Simulation summary

| Formula | Symmetry | System | Functional | First-shell Se bond distance (max.) [angstrom] | Strain perpendicular to the (001) plane [%] |
|---|---|---|---|---|---|
| SnGeSe2 | Pmc21 | +1.5% biaxial strain in the (001) plane | rev-vdW-DF2 | 2.832 | -0.657 |